{"formula": "Al₄NPAs₂", "sg": "Cm, #8", "case": "biaxially strained by +1.5% in the (001) plane", "xc": "HSE06@PBE", "remark": "doubtful: the gap is so narrow that the bands may be crossed or inverted", "theoretical energy band gap [eV]": 0.06}
{"formula": "ordered Cd₀.₂Hg₀.₈Te", "sg": "I4̄m2, #119", "xc": "MACE-MPA-0+D3(BJ) (machine-learned potential)", "volume [A^3/atom]": 35.3}
{"formula": "ZnGeN2", "sg": "P-6m2", "case": "at 0.5 GPa", "xc": "PBE+D3(BJ)", "remark": "doubtful", "cell length c [Å]": 5.339}
{"formula": "SnHgNi₂", "sg": "P3̄m1, #164", "xc": "GGA-PBEsol", "volume [A^3/atom]": 16.8}
{"formula": "MnCa₃O₄", "sg": "C2/m, #12", "case": "biaxially strained by +1% in the (010) plane", "xc": "rigid-ion Morse (force field)", "strain energy [meV/atom]": 1.731, "mean in-plane normal stress in the tension-positive convention [GPa]": 2.126}
{"formula": "NbZrN₂", "sg": "P6̄m2, #187", "xc": "GGA-PBE", "volume [A^3/atom]": 11.4}
{"formula": "Ba2SrSi6N2O12", "sg": "P3", "case": "at 6 GPa", "xc": "r²SCAN", "volume change [%]": -6.621}
{"formula": "ordered Sn₀.₅Si₀.₅C", "sg": "P6₃mc, #186", "case": "[11̄00]–[0001] shear strain: +3%", "xc": "HSE", "theoretical energy band gap [eV]": 1.92}